Simulation summary

1. ZrTaAlC (P-3m1): DFT (PBEsol) volume 15 Å³/atom